DFT results

C8H5NiS5 (P21), at 1.5 GPa
functional: rVV10
remark: without LO-TO splitting
highest phonon wavenumber at q = 0 (without LO–TO splitting): 3183 cm⁻¹

H2CdF4 (C2/m)
functional: r²SCAN+D3(BJ)
remark: doubtful; without LO-TO splitting
highest phonon wavenumber at q = 0 (without LO–TO splitting): 1646 cm⁻¹

tetragonal CaYFe$_2$O$_5$ (No. 123)
functional: DFT (PBEsol)
remark: without LO-TO splitting
highest phonon wavenumber at q = 0 (without LO–TO splitting): 637 cm⁻¹

CdAl2C (P63/mmc)
functional: MACE-MPA-0 (machine-learned potential)
remark: without LO-TO splitting
highest phonon wavenumber at q = 0 (without LO–TO splitting): 479 cm⁻¹

orthorhombic BeZnSeTe (No. 25), (010) in-plane biaxial strain of -2%
functional: DFT (PBEsol)
remark: without LO-TO splitting
highest phonon wavenumber at q = 0 (without LO–TO splitting): 498 cm⁻¹

orthorhombic Fe$_3$Mn$_2$PdNi$_6$ (No. 25)
functional: MACE-MPA-0 (machine-learned potential)
remark: without LO-TO splitting
highest phonon wavenumber at q = 0 (without LO–TO splitting): 251 cm⁻¹

tetragonal Ca$_2$CuGa$_3$Al$_4$ (No. 115)
functional: DFT (PBEsol)
remark: without LO-TO splitting
highest phonon wavenumber at q = 0 (without LO–TO splitting): 342 cm⁻¹

tetragonal BaCa$_3$S$_4$ (No. 123)
functional: SevenNet-l3i5 (machine-learned potential)
remark: without LO-TO splitting
highest phonon wavenumber at q = 0 (without LO–TO splitting): 278 cm⁻¹